Q: What does r2SCAN+rVV10 give for trigonal Pu3ICl7 (space group P3m1, no. 156)?
A: The field gradient Vzz (I) is -0.76 ×10²¹ V/m², the field gradient's asymmetry (I) is 0.54, the quadrupole coupling size (I) is 12.6 MHz and the highest NQR line (I) is 3.59 MHz.

Task: estimate the r²SCAN result for La4Au (space group I4/mmm).
Answer: field gradient Vzz (Au) -13.2 ×10²¹ V/m², field gradient's asymmetry (Au) 0.00, quadrupole coupling size (Au) 175 MHz and highest NQR line (Au) 87.4 MHz

Q: What does r²SCAN give for monoclinic In2PdBa8 (space group C2/m, no. 12)?
A: The field gradient Vzz (Pd) is -0.88 ×10²¹ V/m², the field gradient's asymmetry (Pd) is 0.28, the quadrupole coupling size (Pd) is 14.1 MHz, the highest NQR line (Pd) is 4.16 MHz, the field gradient Vzz (In) is 5.74 ×10²¹ V/m² and the field gradient's asymmetry (In) is 0.99.

Task: estimate the r²SCAN result for tetragonal AuAg3Hf2 (space group P4mm, no. 99).
Answer: field gradient Vzz (Au) -6.80 ×10²¹ V/m², field gradient's asymmetry (Au) 0.00, quadrupole coupling size (Au) 89.9 MHz and highest NQR line (Au) 45.0 MHz